Crystal	System	Functional	Remark	Result
bare Ru(0001)	tetrakis(dimethylamido)hafnium adsorbed on a full inhibitor layer of C6H6 (bound by C6H6 → C6H6*; 2.5 per nm²), less one molecule per cell,, 1.57 nm² cell, gas at 10 Pa	transition-state theory on optB88-vdW//r2SCAN+rVV10	not checked against measurements; the inhibitors move aside, over an unknown barrier; with estimated vibrations	log10(θ) at adsorption-desorption equilibrium for the intact molecule, 250 °C, reactions ignored -9.4
amorphous Al₂O₃ with 7.2 OH per 100 Å² of surface	tetrakis(dimethylamido)molybdenum adsorbed, cell footprint 1.11 nm², gas pressure set to 10 Pa	transition-state theory on r2SCAN+rVV10	not checked against measurements; a lower, reacted state exists; a structure isn't fully relaxed; one patch of a glass that a learned potential made; the slab has a lower form	log10(θ) at adsorption-desorption equilibrium for the intact molecule, 250 °C, reactions ignored -5.0
amorphous Si₃N₄ with 4.3 NH₂ and 4.3 NH per 100 Å² of surface	tetrakis(ethylmethylamido)hafnium adsorbed on a full inhibitor layer of butanal (bound by butanal → C4H8O*; 0.9 per nm²), cell footprint 1.16 nm², gas pressure set to 10 Pa	transition-state theory on HSE06-D3(BJ)//r2SCAN+rVV10	not checked against measurements; crowded by its periodic images; one patch of a glass that a learned potential made; the slab has a lower form; with estimated vibrations	log10(θ) at adsorption-desorption equilibrium for the intact molecule, 250 °C, reactions ignored -3.8
W(110) (clean surface)	dichlorobis(cyclopentadienyl)hafnium adsorbed, cell footprint 1.13 nm², gas pressure set to 10 Pa	transition-state theory on optB88-vdW//r2SCAN+rVV10	not checked against measurements; the adsorbed molecule has a nearly broken bond	log10(θ) at adsorption-desorption equilibrium for the intact molecule, 250 °C, reactions ignored 0.0
Mo(110) (clean surface)	MoO2Cl2 adsorbed on a full inhibitor layer of HCOOH (bound by HCOOH → CHO2* + ½ H2; 7.2 per nm²), less one molecule per cell,, cell footprint 1.54 nm², gas pressure set to 10 Pa	transition-state theory on r2SCAN+rVV10	not checked against measurements; with estimated vibrations	log10(θ) at adsorption-desorption equilibrium for the intact molecule, 400 °C, reactions ignored 0.0
amorphous HfO₂ surface with 6.7 F atoms per nm²	RuO4 adsorbed, cell footprint 1.19 nm², gas pressure set to 10 Pa	transition-state theory on rev-vdW-DF2//r2SCAN+rVV10	not checked against measurements; one patch of a glass that a learned potential made; the slab has a lower form	log10(θ) at adsorption-desorption equilibrium for the intact molecule, 250 °C, reactions ignored -5.3
amorphous SiO₂ with 4.1 OH per 100 Å² of surface	MoF6 adsorbed on a full inhibitor layer of trimethoxy(propyl)silane (bound by Si(nPr)(OMe)3 + H* → SiC5H13O2* + CH4O; 2.8 per nm²), cell footprint 1.45 nm², gas pressure set to 10 Pa	transition-state theory on HSE06-D3(BJ)//r2SCAN+rVV10	not checked against measurements; one patch of a glass that a learned potential made; the slab has a lower form; with estimated vibrations	log10(θ) at adsorption-desorption equilibrium for the intact molecule, 400 °C, reactions ignored -10.2
TiN(111), with a full layer of F in the places of the next N	tricarbonyl(trimethylenemethane)ruthenium adsorbed, 0.93 nm² cell, gas at 10 Pa	transition-state theory on rev-vdW-DF2//r2SCAN+rVV10	not checked against measurements	log10(θ) at adsorption-desorption equilibrium for the intact molecule, 250 °C, reactions ignored -10.9